First-principles data

Task: estimate the PBE0-D3(BJ) on r2SCAN+rVV10 geometries result for one H2 molecule in SnO2 in non-crystalline form (at one cell's bottleneck, in a ring of 5 Sn and 5 O atoms, centred 1.66 Å from the nearest atom of the undisturbed glass, closest contact H to O 1.70 Å) (remark: not checked against measurements; a learned potential made the glass; for the intact gas, which may also react with the glass).
Answer: percolation barrier for permeation through the glass, measured from the free gas 1.29 eV and ETS − E_min for diffusion (TS: highest point of the easiest path through the glass, min: lowest-energy site) 1.20 eV

Q: What does r2SCAN on r2SCAN+rVV10 geometries give for one He atom in LaAlO3 in non-crystalline form (at one cell's bottleneck, in a ring of 2 Al, 2 La and 4 O atoms, centred 1.83 Å from the nearest atom of the undisturbed glass, closest contact He to O 2.09 Å) (remark: not checked against measurements; a learned potential made the glass; the top is approximate, as no saddle converged)?
A: The percolation barrier for permeation through the glass, measured from the free gas is 1.46 eV and the ETS − E_min for diffusion (TS: highest point of the easiest path through the glass, min: lowest-energy site) is 1.23 eV.

Q: What does r2SCAN+rVV10 give for one He atom in WO3 in non-crystalline form (remark: not checked against measurements; a learned potential made the glass; its cells are open ones, with large voids; in some cells the top is approximate, as no saddle converged, or the barrier is only a lower bound for its path, or a lower path may be missing)?
A: The gas permeation barrier, taken as the maximum insertion energy along the easiest path through the glass with respect to the free gas (median of 3 supercells) is -0.01 eV and the ZPE-corrected permeation barrier (highest point on the lowest-barrier path through the glass, relative to the free gas, median of 3 cells) is -0.01 eV.

Task: estimate the rev-vdW-DF2 on r2SCAN+rVV10 geometries result for one He atom in a-SiOₓ (x = 1.5, Si44O66 model) (at one cell's bottleneck, in a ring of 7 Si and 7 O atoms, centred 2.3 Å from the nearest atom of the undisturbed glass, closest contact He to O 2.42 Å) (remark: not checked against measurements; the glass is a bond-switching model).
Answer: percolation barrier for permeation through the glass, measured from the free gas 0.21 eV and ETS − E_min for diffusion (TS: highest point of the easiest path through the glass, min: lowest-energy site) 0.26 eV